Simulation summary

abstraction reaction SiCl(CH3)3 + NH2 → SiCl(CH2)(CH3)2 + NH3 in the gas phase
functional: ωB97M-V//ωB97X-D3(BJ)
enthalpy of reaction at 298 K: -20.8 kJ/mol
Gibbs free energy of reaction at 100 °C and 1 bar: -26.5 kJ/mol
Gibbs free energy of reaction at 200 °C and 1 bar: -27.9 kJ/mol
Gibbs free energy of reaction at 300 °C and 1 bar: -29.2 kJ/mol
Gibbs free energy of reaction at 400 °C and 1 bar: -30.6 kJ/mol

the gas-phase abstraction W(CH3)6 + O → W(CH2)(CH3)5 + OH
functional: PW6B95-D3(BJ)//ωB97X-D3(BJ)
remark: the same calculation in ωB97M-V missed its lab check on transition metals' reaction enthalpies; a species has a lower, rearranged form
enthalpy of reaction at 298 K: -25.5 kJ/mol

ligand redistribution HfHCl3(g) + AlH3(g) → HfH2Cl2(g) + AlH2Cl(g)
functional: PW6B95-D3(BJ)//ωB97X-D3(BJ)
remark: not checked against measurements
enthalpy of reaction at 298 K: 48.9 kJ/mol

the gas-phase ligand exchange InF3 + Ga(CH3)3 → In(CH3)F2 + Ga(CH3)2F
functional: ωB97M-V//ωB97X-D3(BJ)
remark: not checked against measurements
enthalpy of reaction at 298 K: -97.7 kJ/mol
Gibbs free energy of reaction at 100 °C and 1 bar: -105.0 kJ/mol
Gibbs free energy of reaction at 200 °C and 1 bar: -106.8 kJ/mol
Gibbs free energy of reaction at 300 °C and 1 bar: -108.6 kJ/mol
Gibbs free energy of reaction at 400 °C and 1 bar: -110.4 kJ/mol

ligand redistribution IrCl3(g) + SiH2I2(g) → IrCl2I(g) + SiH2ClI(g)
functional: ωB97M-V//ωB97X-D3(BJ)
remark: not checked against measurements; strong spin-orbit coupling is left out
enthalpy of reaction at 298 K: -67.4 kJ/mol
Gibbs free energy of reaction at 100 °C and 1 bar: -68.7 kJ/mol
Gibbs free energy of reaction at 200 °C and 1 bar: -69.1 kJ/mol
Gibbs free energy of reaction at 300 °C and 1 bar: -69.5 kJ/mol
Gibbs free energy of reaction at 400 °C and 1 bar: -69.9 kJ/mol

BHCl2(g) + BH3(g) → 2 BH2Cl(g)
functional: CCSD(T)//ωB97X-D3(BJ)
remark: not checked against measurements
enthalpy of reaction at 298 K: -10.0 kJ/mol

protolytic elimination of HF from Nb(NH2)F4 + NH3 to form Nb(NH2)2F3 in the gas phase
functional: PW6B95-D3(BJ)//ωB97X-D3(BJ)
remark: the same calculation in ωB97M-V missed its lab check on transition metals' reaction enthalpies
enthalpy of reaction at 298 K: 75.4 kJ/mol

oxidative addition reaction IrCl3 + CH4 → IrH(CH3)Cl3 in the gas phase
functional: ωB97M-V//ωB97X-D3(BJ)
remark: this method missed its lab check on transition metals' reaction enthalpies; a species has a lower, rearranged form; strong spin-orbit coupling is left out
enthalpy of reaction at 298 K: 13.9 kJ/mol
Gibbs free energy of reaction at 100 °C and 1 bar: 68.3 kJ/mol
Gibbs free energy of reaction at 200 °C and 1 bar: 82.6 kJ/mol
Gibbs free energy of reaction at 300 °C and 1 bar: 96.5 kJ/mol
Gibbs free energy of reaction at 400 °C and 1 bar: 110.1 kJ/mol

gas-phase ligand exchange Ir(CH2CHCHCH2)Cp + Al(CH3)3 → Ir(CH2CHCHCH2)(CH3) + Al(CH3)2Cp
functional: ωB97M-V//ωB97X-D3(BJ)
remark: not checked against measurements
enthalpy of reaction at 298 K: 184.1 kJ/mol
Gibbs free energy of reaction at 100 °C and 1 bar: 175.0 kJ/mol
Gibbs free energy of reaction at 200 °C and 1 bar: 172.5 kJ/mol
Gibbs free energy of reaction at 300 °C and 1 bar: 169.9 kJ/mol
Gibbs free energy of reaction at 400 °C and 1 bar: 167.3 kJ/mol

the gas-phase abstraction ScBr3 + SiCl3 → ScBr2 + SiBrCl3
functional: PW6B95-D3(BJ)//ωB97X-D3(BJ)
remark: the same calculation in ωB97M-V missed its lab check on transition metals' reaction enthalpies
enthalpy of reaction at 298 K: 46.0 kJ/mol

gas-phase silyl group transfer between RuCl4 and Si2Cl6 producing Ru(SiCl3)Cl3 and SiCl4
functional: CCSD(T)//ωB97X-D3(BJ)
remark: not checked against measurements; a ground state's spin is unsure
enthalpy of reaction at 298 K: -154.4 kJ/mol

gas-phase reaction Al(CH3CH(CH3)O)(CH3)2 + CH3SH → Al(CH3CH(CH3)O)(CH3S)(CH3) + CH4
functional: CCSD(T)//ωB97X-D3(BJ)
enthalpy of reaction at 298 K: -107.1 kJ/mol